{"formula": "cubic Ga3 Tb1", "sg": "Pm-3m", "xc": "r2SCAN", "colour parameter L*": 87, "CIELAB red-green coordinate a*": -2, "CIELAB b*": -1, "C*": 2}
{"formula": "tetragonal Co1 Sc2 Sn2", "sg": "I4_1/amd", "xc": "r2SCAN", "400–700 nm absorption cross section per volume of a sphere in water in the small-particle limit [μm²/μm³]": 12, "700–1350 nm absorption cross section per volume of a sphere in water in the small-particle limit [μm²/μm³]": 3.9}
{"formula": "rhombohedral Ba2 F1 N1", "sg": "R-3m", "xc": "r²SCAN shifted to the HSE06 gap", "long-wavelength refractive index": 2.18, "high-frequency dielectric constant ε_∞": 4.74, "real refractive index (589 nm)": 2.43, "birefringence Δn at long wavelengths": 0.008, "birefringence (λ = 589 nm)": 0.098, "optical absorption edge at 1 μm⁻¹ (direct transitions only) [eV]": 2.10}
{"formula": "CaSnGeO5", "sg": "C2/c", "xc": "r2SCAN", "principal EFG component V_zz at the Ge site [×10²¹ V/m²]": 2.52, "asymmetry parameter η of the Ge EFG tensor": 0.94, "modulus of the germanium nuclear quadrupole coupling e²Qq/h [MHz]": 12.0, "highest Ge NQR frequency [MHz]": 1.84}